Compound & Symmetry & Case & Functional & Formation energy [eV/atom] \\
\hline
HfCrSi & Pnma & spin-unpolarized & r2SCAN & -0.54 \\
Sr3Ni4In4 & I-43m & - & LDA & -0.35 \\
La5Ag3 & I4/mcm & - & r2SCAN & -0.16 \\
Ti8AlC4 & I4/m & - & r2SCAN & -0.74 \\
cubic antiperovskite Ca3SbN & - & - & r2SCAN & -1.30 \\
AgHg2GaTe4 & I-42m & - & r²SCAN+rVV10 & -0.23 \\
Mn3Zn5 & Cmmm & - & r2SCAN & -0.09 \\
SrCa2O3 & P-3m1 & - & r2SCAN & -3.11 \\